Calculated properties

GLLB-SC gives SrPbZrTiO6 (P4mm) a theoretical bandgap energy of 3.7 eV.
PBE gives the magnesium zinc tin oxide MgZnSn2O6 (R3) ((11-20) in-plane biaxial strain of +1%) an atomic volume of 12 Å3/atom.
SevenNet-l3i5 (machine-learned potential) predicts that the titanium zirconium carbide TiZrC2 (P4/nmm) has a C44 of 134.7 GPa, a Poisson's ratio from the Hill-averaged bulk and shear moduli of 0.205, an isotropic aggregate VP of 8.626 km s⁻¹, a vt (polycrystal) of 5.257 km s⁻¹ and a θD from elastic constants of 760.8 K.
r2SCAN gives the lead zirconium oxide PbZrO3 (Pnma) (remark: doubtful: it includes the strain energy of another functional's geometry) a heat of formation of -2.8 eV per atom.